DFT results

* Mg2Na2SbP (P4mm, #99), (1+1) SL: PET-OMat-S (machine-learned potential) bulk modulus 31 GPa
* zinc titanium nitride (I-42d, #122), +4.5% isotropic strain within the (001) plane: r2SCAN meta-GGA E(ε) − E(0) 23.58 meV per atom, mean in-plane stress σ∥ (positive = tensile) 6.736 GPa
* RhAgS2 (P-3m1, #164): SG4 formation energy -0.28 eV per atom
* RuMgO4F (C2/m, #12): DFT (PBEsol) volume 15.4 Å³ per atom